crystal  space group  functional  remark  energy of mixing from Ga4N2PSb and Al4N2PSb in the Amm2 structure [meV/atom]
Al2Ga2N2PSb  Amm2  DFT (LDA)  doubtful: it includes the strain energy of another functional's geometry  4.103